Within r2SCAN+D3(BJ)-ATM, P(S) (site 1 of 3) in a sheet of Zr₂S₃Se (substitution level 1/18) (remark: doubtful: it includes the strain energy of another functional's geometry) is found to have a substitutional energy of 2.96 eV.